Crystal  Space group  Method  Calculated band gap [eV]
Ba₄PbTi₃O₁₂  Pm, monoclinic  DFT-PBEsol  1.8